Computed values

* amorphous-phase As₂Se₃, reaction As-Se + HCl → As-Cl + H-Se of one molecule with one As-Se bond, attack at the As of one AsSe3 unit, 2.42 Å bond taken as typical, leaving Se shared by 2 As with a bridging angle of 100°: r2SCAN+rVV10 (remark: a learned potential made the glass) ΔE_ZPE (free gas + empty glass → pre-reactive complex) 0.04 eV, ZPE-corrected minus uncorrected reaction energy (both measured from the free gas and the empty glass) 0.05 eV